Simulation summary

## NbSnO4 (space group P2/c)
PBE results
remark: doubtful: it includes the strain energy of another functional's geometry
formation energy from the elements: -2.09 eV/atom